SrPrTc2O5N [C2] / r2SCAN / formation energy from the elements: -2.24 eV per atom
LaF [I41/amd] / r2SCAN+rVV10 / density: 5.58 g/cc / formation energy with respect to competing phases: 80 meV per atom / cohesive energy: 5.52 eV per atom / D(EF): 0.48 per eV per atom
Pt2FeAl [I4/mmm] / r2SCAN / net spin moment: 0.85 Bohr magnetons per atom
MgPtSn2 [P3m1] / r2SCAN / net spin moment: 0.00 Bohr magnetons per atom
VCu3P2 [P21] / r2SCAN+rVV10 / atomic volume: 12.7 Å3/atom
NaTi2VN4 [R-3m] / PBEsol / G-modulus: 127 GPa / tensile modulus: 312 GPa
Mn5S8 [C2/m] / r2SCAN+rVV10 (remark: the magnetic order is undecided) / maximum local magnetic moment: 3.99 μ_B / Js: 0.45 T / abs(P(EF)): 99 % / E(lowest non-FM order) − E(FM): -12 meV per magnetic atom
La3Rh2Pt [P21/m] / r2SCAN / density: 9.00 g/cc / formation energy with respect to competing phases: 31 meV per atom / cohesive energy: 5.66 eV per atom / D(EF): 0.43 per eV per atom
Zr2Mn3Au [P63/mmc] / r2SCAN / density: 8.56 g/cc / formation energy with respect to competing phases: -7 meV per atom / cohesive energy: 4.39 eV per atom / D(EF): 0.64 per eV per atom
ScTiCo6 [Fm-3m] / r2SCAN / formation energy from the elements: -0.08 eV per atom
NiMnTe3 [P3m1] / r2SCAN+rVV10 / maximum local magnetic moment: 4.27 μ_B / Js: 0.01 T / abs(P(EF)): 9 % / E(lowest non-FM order) − E(FM): -158 meV per magnetic atom
Y4Mn3Ga4Al [R3m], double counting: fixed, kelvin: 600 / r2SCAN+DMFT at 600 K with a fixed double counting, paramagnetic / DMFT spectral gap in the paramagnetic state: 0.0 eV / DMFT long-time local moment along one axis in the paramagnetic state, maximum over sites: 2.91 μ_B / maximum DMFT instantaneous local moment √⟨m_z²⟩: 3.25 μ_B